DFT results

Calculations on the reaction Al-O + H2S → Al-SH + H-O of one molecule with one Al-O bond in vitreous Al₂O₃ (attack on Al bonded to 4 O, cleaving one typical 1.75 Å bond to O that links 3 Al, at 123° and 132° to that bond) with transition-state theory on r2SCAN+rVV10 (remark: not checked against measurements; a learned potential made the glass; other bonds change too; may be several orders of magnitude too high; the search is unsure in glasses with a metal; the attacked bond doesn't fully break; no tunnelling or back reaction) yield a log₁₀ k_eff (effective rate per bond in s⁻¹, equilibrium with 1 bar gas, 25 °C) of -69.4.

With transition-state theory on r2SCAN+rVV10, we obtain for the reaction Si-O + NH3 → Si-NH2 + H-O of one molecule with one Si-O bond in vitreous MgSiO₃ (for cleavage of an individual 1.65 Å Si–O bond chosen for a low-lying transition state, target Si bearing 4 O, departing O shared by 1 Si and 2 Mg at 93° and 113° to that bond) (remark: not checked against measurements; a learned potential made the glass; other bonds change too; may be several orders of magnitude too high; the search is unsure in glasses with a metal; the highest of 2 saddles; rough, as the saddle's unstable mode wasn't resolved; no tunnelling or back reaction) a log₁₀ k_eff (effective rate per bond in s⁻¹, equilibrium with 1 bar gas, 25 °C) of -19.5.

With transition-state theory on r2SCAN+rVV10, we obtain for the reaction Si-Si + NH3 → Si-NH2 + H-Si of one molecule with one Si-Si bond in a-Si:H (10% H, H₁₂Si₁₀₈ cell) (at a 2.36 Å bond chosen as representative, where the Si under attack is bound to 4 Si and the departing Si to 4 Si, the latter's back bonds at 88°, 102° and 111° to the bond) (remark: not checked against measurements; a learned potential made the glass; other bonds change too; some cells of the glass have a lower form; may be several orders of magnitude too high; a higher saddle may lie on the way; no tunnelling or back reaction) a log₁₀ k_eff (effective rate per bond in s⁻¹, equilibrium with 1 bar gas, 25 °C) of -49.1.